CoGeNS$_2$ (space group #29) was studied in r2SCAN+rVV10, where its heat of formation equals -0.3 eV/atom.

Within DFT (r2SCAN), Y$_4$MnN$_5$ (space group #12) is found to have a heat of formation of -1.7 eV/atom.

Within r2SCAN+rVV10, CoAgAs (space group Pnma) is found to have a heat of formation of 0.1 eV/atom.

Within r2SCAN+rVV10, PbGeTe2 (space group Fd-3m) is found to have a heat of formation of -0.2 eV/atom.